Simulation summary

r²SCAN+rVV10 with HSE06 band edges gives the monoclinic MgWO4 (110)/tetragonal CuBS2 (101) heterojunction a valence offset (film less substrate) of -3.35 eV and a conduction offset (film less substrate) of -1.27 eV. r²SCAN+rVV10 with HSE06 band edges gives the tetragonal GeO2 (100)/TiO2 (100) [P4_2/mnm] heterojunction a valence offset (film less substrate) of -0.181 eV and a conduction offset (film less substrate) of 0.194 eV.